Simulation summary

Compound; Space group; Case; Functional; Result
Sn2PtS6; C2/m; -1.5% (001) biaxial strain, out-of-plane dimension fixed; HSE06+D3; "average nearest-neighbor distance 2.442 Å; minimum distance from Sn to its nearest neighbors 2.525 Å; d_max from Sn to its first coordination shell 2.550 Å"
HfZr3Co4Pt4In4; P-43m; tetrahedral magnetic structure; DFT-PBEsol; average nearest-neighbor distance 2.766 Å
SbAsTe3; P21/m; cell parameters taken from BiAsTe3; DFT-r2SCAN; "average nearest-neighbor distance 2.840 Å; mean distance d_avg of the 6 nearest atoms from the Sb site 3.125 Å"
La2YBiO4Te2; Amm2; -3% [010] uniaxial strain, lateral dimensions fixed; DFT-r2SCAN; "average nearest-neighbor distance 2.514 Å; minimum distance from O to its nearest neighbors 2.250 Å; d_max from O to its first coordination shell 2.372 Å"
CoPt7; I4/mmm; +1.6% (001) biaxial strain, out-of-plane dimension fixed; DFT-PBEsol; "average nearest-neighbor distance 2.729 Å; minimum distance from Co to its nearest neighbors 2.712 Å; d_max from Co to its first coordination shell 2.782 Å"
Ba4Pt; Pm-3m; +1.5% (001) biaxial strain, out-of-plane dimension fixed; DFT-r2SCAN; "average nearest-neighbor distance 3.478 Å; minimum distance from Pt to its nearest neighbors 3.188 Å; d_max from Pt to its first coordination shell 3.236 Å"
Hf3SSeTe4; P3m1; +1.6% (0001) biaxial strain, out-of-plane dimension fixed; r2SCAN+D3(BJ); "average nearest-neighbor distance 2.769 Å; minimum distance from Hf to its nearest neighbors 2.572 Å; d_max from Hf to its first coordination shell 2.894 Å"
Sc3TaCo4; P4/mmm; +2% biaxial strain in the (001) plane, other dimensions held; DFT-r2SCAN; "average nearest-neighbor distance 2.667 Å; minimum distance from Ta to its nearest neighbors 2.600 Å; d_max from Ta to its first coordination shell 2.600 Å"
Sr2MgHg3; Cm; cell parameters taken from Sr2MgIn3; DFT-r2SCAN; "average nearest-neighbor distance 3.088 Å; mean distance d_avg of the 10 nearest atoms from the Hg site 3.386 Å"
Sr3TiGeO7; I4mm; cell parameters taken from Sr3TiSnO7; DFT-HSE06; "average nearest-neighbor distance 2.117 Å; mean distance d_avg of the 6 nearest atoms from the Ge site 1.954 Å"
RuPt2NiAl4; Cmmm; +2% (010) biaxial strain, out-of-plane dimension fixed; DFT-r2SCAN; "average nearest-neighbor distance 2.592 Å; minimum distance from Ru to its nearest neighbors 2.589 Å; d_max from Ru to its first coordination shell 3.132 Å"
TaMnNiRh; I-4m2; +1.5% [001] uniaxial strain, lateral dimensions fixed; DFT-PBEsol; "average nearest-neighbor distance 2.640 Å; minimum distance from Rh to its nearest neighbors 2.640 Å; d_max from Rh to its first coordination shell 2.675 Å"
Bi2PbO5; Cmc21; on the lattice of Bi2GeO5; DFT-r2SCAN; "average nearest-neighbor distance 2.116 Å; mean distance d_avg of the 4 nearest atoms from the Pb site 2.072 Å"
La4SiGeBr4; P2/m; +1.2% [100]/[010] shear strain; HSE06+D3; "average nearest-neighbor distance 3.061 Å; minimum distance from La to its nearest neighbors 3.043 Å; d_max from La to its first coordination shell 3.095 Å"
Sn4Ge10SiC; P1; -2.25% (001) biaxial strain, out-of-plane dimension fixed; DFT-r2SCAN; "average nearest-neighbor distance 2.323 Å; minimum distance from C to its nearest neighbors 2.020 Å; d_max from C to its first coordination shell 2.241 Å"
Cs2LiVI6; P-3m1; +3% [0001] uniaxial strain, lateral dimensions fixed; DFT-r2SCAN; "average nearest-neighbor distance 3.077 Å; minimum distance from Cs to its nearest neighbors 4.094 Å; d_max from Cs to its first coordination shell 4.572 Å"
Mn2Ir2Co2GaSi; P-4m2; +1.5% (001) biaxial strain, out-of-plane dimension fixed; DFT-PBEsol; "average nearest-neighbor distance 2.525 Å; minimum distance from Mn to its nearest neighbors 2.504 Å; d_max from Mn to its first coordination shell 2.588 Å"
Pb3Se4; C2/m; cell parameters taken from Sn3Se4; DFT-r2SCAN; "average nearest-neighbor distance 2.853 Å; mean distance d_avg of the 6 nearest atoms from the Pb site 2.928 Å"
C2HgN2; I-42d; +4.5% [110]/[001] shear strain; HSE06+D3; "average nearest-neighbor distance 1.332 Å; minimum distance from N to its nearest neighbors 1.155 Å; d_max from N to its first coordination shell 1.156 Å"
tetragonal bismuth iron oxide; -; +3% [100] uniaxial strain, lateral dimensions fixed; r2SCAN+rVV10; "average nearest-neighbor distance 1.990 Å; minimum distance from Fe to its nearest neighbors 1.829 Å; d_max from Fe to its first coordination shell 2.015 Å"
SnPt2STe4Se; Cm; +1.5% [001]/[010] shear strain; r2SCAN+D3(BJ); "average nearest-neighbor distance 2.593 Å; minimum distance from Te to its nearest neighbors 2.657 Å; d_max from Te to its first coordination shell 3.537 Å"
Ti3Ru4; I4/mmm; on the lattice of Ti3Cu4; DFT-r2SCAN; "average nearest-neighbor distance 2.547 Å; first-shell ⟨d⟩ at the Ru site 2.739 Å"
SrAuBi; P63/mmc; cell parameters taken from CaAuBi; DFT-r2SCAN; "average nearest-neighbor distance 2.993 Å; mean distance d_avg of the 12 nearest atoms from the Sr site 3.451 Å"
CsPH; C2/m; on the lattice of CsAsH; DFT-r2SCAN; "average nearest-neighbor distance 1.987 Å; first-shell ⟨d⟩ at the P site 1.434 Å"
NaScO2; R-3m; on the lattice of NaYbO2; DFT-HSE06; "average nearest-neighbor distance 2.281 Å; mean distance d_avg of the 6 nearest atoms from the Sc site 2.193 Å"
B4P3As; I-42m; -3% uniaxial strain along [001], other dimensions held; DFT-PBEsol; "average nearest-neighbor distance 1.949 Å; minimum distance from As to its nearest neighbors 2.033 Å; d_max from As to its first coordination shell 2.033 Å"
Ti2ZrTaW4Si4; Amm2; cell parameters taken from Hf2ZrTaW4Si4; DFT-r2SCAN; "average nearest-neighbor distance 2.592 Å; mean distance d_avg of the 15 nearest atoms from the Ti site 3.008 Å"
WPt4; I4/m; +2.4% (110) biaxial strain, out-of-plane dimension fixed; DFT-r2SCAN; "average nearest-neighbor distance 2.768 Å; minimum distance from Pt to its nearest neighbors 2.763 Å; d_max from Pt to its first coordination shell 2.981 Å"
FeRh2Al3; P4/mmm; +3.6% shear strain between [100] and [001]; DFT-r2SCAN; "average nearest-neighbor distance 2.483 Å; minimum distance from Fe to its nearest neighbors 2.438 Å; d_max from Fe to its first coordination shell 2.490 Å"
Sr3Al2Ge2; Immm; -2.25% (100) biaxial strain, out-of-plane dimension fixed; DFT-r2SCAN; "average nearest-neighbor distance 2.862 Å; minimum distance from Sr to its nearest neighbors 3.264 Å; d_max from Sr to its first coordination shell 3.557 Å"
Ti2NbCrC3; Cm; cell parameters taken from Ti2TaNbC3; DFT-PBEsol; "average nearest-neighbor distance 2.077 Å; mean distance d_avg of the 4 nearest atoms from the Cr site 2.050 Å"
Na2MnF6; C2/m; cell parameters taken from Ag2MnF6; DFT-PBEsol; "average nearest-neighbor distance 1.943 Å; mean distance d_avg of the 6 nearest atoms from the Na site 2.392 Å"